Computed values

hexagonal Ni3N (10-11) contact to hexagonal MoSe2 (0001) by r2SCAN+rVV10 with HSE06 band edges (remark: this method failed a lab check: a barrier's change between two metals on one substrate) -> electron barrier 0.525 eV, hole barrier 0.876 eV
Co7Fe3 [C2/m] by r2SCAN meta-GGA -> net magnetic moment 2.2 μB/atom
Pm-3m ScPt3(100) on Fm-3m RbCl(100) by r2SCAN+rVV10 (remark: this method failed a lab check: work of separation) -> work of separation 0.523 J/m²
CoY3 [Pnma] by r2SCAN meta-GGA -> net magnetic moment 0.0 μB/atom
GaAs/In0.625Al0.0625Ga0.3125As0.625P0.375 on In0.625Al0.0625Ga0.3125As0.625P0.375(001) by HSE06 + SOC -> electron barrier from the first layer into the second -0.0781 eV, hole barrier from the first layer into the second 0.307 eV, calculated first layer's gap 0.790 eV, calculated second layer's gap 1.02 eV
orthorhombic V3B4 (001)/tetragonal ZnSnAs2 (100) by r2SCAN+rVV10 (remark: this method failed a lab check: work of separation) -> work of separation 2.88 J/m²
wurtz-stannite Cu2ZnSiS4 (010)/α-ThSiO4 (100) by r2SCAN+rVV10 -> work of separation 0.980 J/m², shortest distance across 2.02 Å, interface dipole 0.396 eV
La3Ir on amorphous ZrO2 by r2SCAN meta-GGA (remark: a learned potential made the glass; this method failed a lab check: effective work function on HfO₂) -> effective work function 3.58 eV
tetragonal Sn (110)/L12 HfIr3 (100), fit 3 by r2SCAN+rVV10 -> work of separation 3.75 J/m², shortest distance across 2.64 Å, contact potential -0.641 eV
InAs/Al0.6875Ga0.3125P0.0625Sb0.9375 heterostructure on a (001) InP substrate by HSE06 + SOC -> electron barrier from the first layer into the second 1.08 eV, hole barrier from the first layer into the second -0.380 eV, calculated first layer's gap 0.319 eV, calculated second layer's gap 1.02 eV
Au3Nb on amorphous SiO2 by r2SCAN meta-GGA (remark: a learned potential made the glass) -> effective work function 4.48 eV, work function of the parted electrode 4.78 eV, unrelaxed work of separation 0.127 J/m²
chalcopyrite ZnSiAs2 by HSE06 hybrid DFT -> calculated least direct gap 1.75 eV, calculated band gap with spin-orbit coupling 1.68 eV; vs expt.: smallest direct gap 2.13 eV (chalcopyrite, 300 K, A transition, pseudodirect material), band gap 1.7 eV (chalcopyrite, 300 K, direct)
tetragonal Ni3P (110)/fcc Cu (110), fit 3 by r2SCAN+rVV10 -> work of separation 2.92 J/m², shortest distance across 2.25 Å, contact potential 0.358 eV
InAs0.3125Sb0.6875/In0.75Al0.25Sb on In0.75Al0.25Sb(001) by HSE06 + SOC (remark: a layer has next to no gap) -> electron barrier from the first layer into the second 0.624 eV, hole barrier from the first layer into the second 0.0224 eV, calculated first layer's gap -0.117 eV, calculated second layer's gap 0.529 eV
cubic LaB6 (111)/cubic BaNbO3 (111) by r2SCAN+rVV10 -> work of separation 3.04 J/m², shortest distance across 2.42 Å, contact potential -0.158 eV
Pm-3m VTc(100) on P3121 BiPO4(10-10) by r2SCAN+rVV10 -> shortest distance across 1.96 Å